According to r2SCAN+rVV10, a neutral P vacancy in Sr2P2Se6 [No. 14] (at the P-rich extreme) has a formation energy without structural relaxation of 5.55 eV and a ΔM_net of 1 μ_B.

At the r2SCAN+rVV10 level, a neutral In vacancy in In8As7P [No. 216] (Wyckoff 16e, x = 0.13, y = 0.13, z = 0.13, indium-rich growth conditions) shows a formation energy without structural relaxation of 4.31 eV.

At the r²SCAN level, a neutral In vacancy in In2CuBa [No. 63] (at the In-rich extreme) shows a formation energy without structural relaxation of 1.65 eV and a ΔM_net of 0.0 μ_B.

According to r²SCAN, a neutral La vacancy in LaY3O6 [C2] (site 2a at 0 0 0, La-rich) has a formation energy without structural relaxation of 14.72 eV and a ΔM_net of 1 μ_B.

According to r²SCAN, a neutral Al vacancy in ThIrAl [P-62m] (Al-rich) has a formation energy without structural relaxation of 2.75 eV and a ΔM_net of 0.0 μ_B.

According to r²SCAN, a neutral Sr vacancy in ThCr2Si2-type Pd2SrSb2 [No. 139] (at the Sr-rich extreme) has a formation energy without structural relaxation of 3.75 eV and a ΔM_net of 0.0 μ_B.

According to r²SCAN, a neutral Ba vacancy in Ir3Ba4O10 [No. 14] (Wyckoff 4e, x = 0.08, y = 0.14, z = 0.54, barium-rich growth conditions) has a formation energy without structural relaxation of 7.02 eV and a ΔM_net of 1.9 μ_B.

According to r²SCAN, a neutral N vacancy in LaNi2AsN [Cmcm] (N-rich) has a formation energy without structural relaxation of 1.56 eV and a ΔM_net of 0.0 μ_B.